Calculated properties

Q: What does DD-r²SCAN give for an interstitial titanium atom (Ti(i)) in monoclinic HfO2 (P21/c) (μ_tot(q = +4) = 0 μB, μ_tot(q = +3) = 1 μB) (remark: the host also self-traps holes; such values missed their lab check)?
A: The classical (Franck-Condon) emission energy for radiative hole capture at charge +3 is 1.07 eV and the vertical photoionization energy for hole emission from charge state +4 is 3.89 eV.

Task: estimate the r2SCAN result for a missing silicon atom next to oxygen at the carbon position (V(Si)–O(C)) in 4H-CSi (at the h site of C and the k site of Si, spin moment 2 μB in charge state 0 and 1 μB in charge state -1) (remark: such energies were too low in their lab check).
Answer: Eem^vert (e⁻ capture, initial q = 0) 0.70 eV, vertical photoionisation energy for electron release from charge state -1 1.29 eV, classical (Franck-Condon) emission energy for radiative hole capture at charge -1 1.32 eV and vertical photoionization energy for hole emission from charge state 0 1.90 eV

Task: estimate the DD-r²SCAN result for an interstitial boron atom (B(i)) in diamond cubic Si (Fd-3m) (μ_tot(q = 0) = 1 μB, μ_tot(q = -1) = 0 μB) (remark: one charge is never the lowest (negative U); such values missed their lab check).
Answer: Eem^vert (e⁻ capture, initial q = 0) 0.12 eV, vertical photoionisation energy for electron release from charge state -1 0.59 eV, classical (Franck-Condon) emission energy for radiative hole capture at charge -1 0.56 eV and vertical photoionization energy for hole emission from charge state 0 1.03 eV

Task: estimate the HISS result for a missing oxygen atom next to phosphorus at the silicon position (V(O)–P(Si)) in α-quartz O2Si (M_tot = 0 μ_B at q = +3, M_tot = 1 μ_B at q = +2, metastable state at q = +3) (remark: the pair isn't bound at some charges; an unsure charge correction; such values missed their lab check).
Answer: Eem^vert (e⁻ capture, initial q = +3) 4.45 eV and vertical photoionization energy for hole emission from charge state +3 4.53 eV

Task: estimate the HISS result for rhodium at the gallium position (Rh(Ga)) in alpha-GaN (μ_tot(q = +1) = 1 μB, μ_tot(q = 0) = 2 μB) (remark: such values missed their lab check).
Answer: Eem^vert (e⁻ capture, initial q = +1) 1.81 eV, vertical photoionisation energy for electron release from charge state 0 3.17 eV, classical (Franck-Condon) emission energy for radiative hole capture at charge 0 0.88 eV and vertical photoionization energy for hole emission from charge state +1 2.25 eV

Task: estimate the r2SCAN result for a missing aluminum atom next to beryllium at the aluminum position (V(Al)–Be(Al)) in wurtzite AlN (P63mc) (μ_tot(q = -2) = 0 μB, μ_tot(q = -3) = 1 μB) (remark: the spin is unsure; may be a broken-symmetry spin state; the pair isn't bound at some charges; such energies were too low in their lab check).
Answer: Eem^vert (e⁻ capture, initial q = -2) 1.92 eV, vertical photoionisation energy for electron release from charge state -3 3.08 eV, classical (Franck-Condon) emission energy for radiative hole capture at charge -3 1.83 eV and vertical photoionization energy for hole emission from charge state -2 2.99 eV

Q: What does HISS give for a missing indium atom (V(In)) in GaInO4Zn (P2/m) (cation-ordered model, 6-fold O-coordinated In site, mean neighbour distance 2.19 Å, spin moment 2 μB at charge -1 and 1 μB at charge -2) (remark: one charge is never the lowest (negative U); such values missed their lab check)?
A: The Eem^vert (e⁻ capture, initial q = -1) is 0.79 eV, the vertical photoionisation energy for electron release from charge state -2 is 3.44 eV, the classical (Franck-Condon) emission energy for radiative hole capture at charge -2 is 0.61 eV and the vertical photoionization energy for hole emission from charge state -1 is 3.25 eV.

Q: What does HISS give for a substitutional rhodium impurity (Rh(Ge)) in diamond-cubic Ge (μ_tot(q = +1) = 0 μB, μ_tot(q = 0) = 1 μB) (remark: such values missed their lab check)?
A: The Eem^vert (e⁻ capture, initial q = +1) is 0.58 eV, the vertical photoionisation energy for electron release from charge state 0 is 0.86 eV, the classical (Franck-Condon) emission energy for radiative hole capture at charge 0 is 0.20 eV and the vertical photoionization energy for hole emission from charge state +1 is 0.48 eV.